RbLiZnTe₂ [No. 119], lattice parameters set to KLiZnTe₂ values by PBEsol → effective mass of electrons 0.17 mₑ
dichlorodifluoromethane (CCl₂F₂) [No. 43] by rev-vdW-DF2 → effective mass of electrons 2.74 mₑ
sulfur (S) [No. 15], external pressure of 8 GPa by HSE06+D3 → effective mass of electrons 0.59 mₑ
Ga₇AlN₈ [No. 8], external pressure of 4 GPa by PBEsol → effective mass of electrons 0.20 mₑ